First-principles data

- RePdO4 (P2_1/c): SevenNet-l3i5 (machine-learned potential) lowest optical phonon at the zone centre (negative if imaginary) 65.32 cm⁻¹
- NbGaF3 (Pm-3m): rev-vdW-DF2 (remark: doubtful: it includes the strain energy of another functional's geometry) formation energy -1.7 eV per atom
- CoCu4In7 (Cmm2): PBEsol volume 18 Å³ per atom
- TaNbPd4 (Cmmm), under biaxial strain of +2% in the (001) plane, other dimensions fixed: MACE-MPA-0 (machine-learned potential) energy relative to the unstrained cell 19.46 meV/atom, mean in-plane stress, positive in tension 9.058 GPa
- MnFe5Pd2 (I4/mmm): optPBE-vdW (remark: doubtful: it includes the strain energy of another functional's geometry) formation energy 0.1 eV per atom
- As2S2Se (R3m), same cell size and shape as Sb2S2Se: v2-sregTM (remark: doubtful) hole mass (harmonic mean over directions) 0.881 m_e
- RbCrSnSe4 (P1), ordered P1 structure with 56% unlike-atom pairs: PBEsol (remark: doubtful: the gap is so narrow that the bands may be crossed or inverted) calculated band gap 0.1 eV
- KSc2NbO6 (R3): HSE06 (remark: doubtful: it includes the strain energy of another functional's geometry) formation energy -3.1 eV per atom
- CO2 (P42/mnm), at 8 GPa: LDA (remark: doubtful) hole mass (harmonic mean over directions) 1.614 m_e
- K4Cd4As2BiSb (I4mm): HSE06 formation energy -0.5 eV per atom
- PbSi4C (P3m1): MACE-MPA-0 (machine-learned potential) (remark: doubtful: it includes the strain energy of another functional's geometry) formation energy 0.3 eV per atom
- MgTi2O4 (Cmcm), +1.5% biaxial strain in the (001) plane: PBEsol calculated band gap 0.0 eV